Simulation summary

dmpd adsorbed on Ru(10-11), dmpd: 2,4-dimethylpentadienyl / RPBE//rev-vdW-DF2 (remark: the same calculation in rev-vdW-DF2 missed its lab check) / formation energy (against CH4(g) and H2(g)) 6.64 eV
F atom elimination from IrF2(NH2) upon gas-phase electron capture to leave the IrF(NH2)⁻ anion / PBE0-D3(BJ)//ωB97X-D3(BJ) (remark: not checked against measurements) / thermochemical threshold energy at 0 K 1.94 eV
gas-phase reaction SiF3(NEtMe) → SiF3(NHMe) + C2H4 / ωB97M-V//PBE0-D3(BJ) (remark: not checked against measurements) / activation enthalpy at 298 K (one step) 311.9 kJ/mol / Gibbs energy of activation at 298 K and 1 bar (one step) 311 kJ/mol / Gibbs energy of activation at 500 K and 1 bar (one step) 310 kJ/mol / Gibbs energy of activation at 700 K and 1 bar (one step) 309 kJ/mol
ordered Hf0.5Zr0.5O2 in #65, B_Hf center, using elemental reference phases for the atomic chemical potentials / r2SCAN with HSE06 band edges (remark: not checked against measurements) / formation energy with Fermi level in mid gap 6.31 eV / most stable charge with Fermi level in mid gap -1 e
the gas-phase dissociative electron attachment e⁻ + CH2=NH → HCNH + H⁻, parent molecule: methanimine / B2GP-PLYP-D3(BJ)//ωB97X-D3(BJ) (remark: not checked against measurements) / thermochemical threshold energy at 0 K 3.45 eV
a shorted capacitor of polar (Pca21) Hf0.5Zr0.5O2 (001) between Ti-ended TiC(111) electrodes, 8 cation planes thick, ordered alloy, rock-salt TiC strained to fit the film, abrupt single-domain model, polarization counted from cubic fluorite, planes counted from the interface that the polarization points away from / r2SCAN+rVV10 (remark: not checked against measurements; the film became distorted at an interface) / out-of-plane polar cation-anion offset in cation plane 2 0.26 Å / out-of-plane polar cation-anion offset in cation plane 3 0.26 Å / out-of-plane polar cation-anion offset in cation plane 4 0.27 Å / out-of-plane polar cation-anion offset in cation plane 5 0.27 Å / out-of-plane polar cation-anion offset in cation plane 6 0.26 Å / out-of-plane polar cation-anion offset in cation plane 7 0.18 Å
amorphous multicomponent oxide with In, Ga and Zn cations in a mole ratio of 1:3:2, O atom (neighbours Ga at 1.87 Å (which has 4 O), Zn at 1.99 Å (5 O), In at 2.13 Å (4 O); 5.29 Å from the defect) at an O vacancy (charge +1; the missing O was bonded to 2 Ga and 1 Zn; nearest metals Zn at 2.0 Å, Ga at 2.3 Å, Ga at 2.4 Å, Ga at 3.0 Å and In at 3.4 Å) / LAK on r2SCAN geometries (remark: a learned potential made the glass; this form is never the stable one in HSE06) / net s spin on the atom (in its PAW sphere) 0.011 electrons / net p spin on the atom (in its PAW sphere) 0.096 electrons
Ba-doped tetragonal (P42/nmc) Hf0.75Zr0.25O2 with Ba on 3.12% of cation sites and compensating vacancies on 1.56% of O sites, fully relaxed, single Hf23Zr8BaO63 SQS / DFT-LDA (remark: not checked against measurements; the tetragonal cell is distorted, and is tetragonal only on average) / shortest edge of the pseudocubic cell 5.047 Å / middle edge of the pseudocubic cell 5.062 Å / longest edge of the pseudocubic cell 5.081 Å